Computed values

Formula & Case & Theory & Remark & Result \\
\hline
(100) silicon with a 2×1 dimer reconstruction and every dimer atom singly Cl-terminated & etch step ClF3(g) → ClF (near the surface, with no covalent bond to it) + F (held as an anion, near the surface but with no covalent bond to it) + F (on the site's own Si), with the surface's Si-Si parted (the first reaction of ClF3 near the Si-Si dimer bond of (*Si)2(*SiCl)SiCl), 1.18 nm² surface cell & HSE06-D3(BJ)//r²SCAN+rVV10 & not checked against measurements & energy change on adsorption of the intact reactant (negative if bound) -0.06 eV \\
otherwise H-covered (0001) surface of 4H-SiC & reaction H(g) + SiH3* → SiH2* + H2(g) (abstraction by a radical) at a surface Si atom, next to an H-covered Si atom, in-plane cell area 0.98 nm² & ωB97M-V//r²SCAN+rVV10 with a CCSD(T) cluster correction & not checked against measurements & energy of adsorption before reaction, with negative values for bound states -0.01 eV; reaction energy ΔE, separated reactants → separated products -0.80 eV \\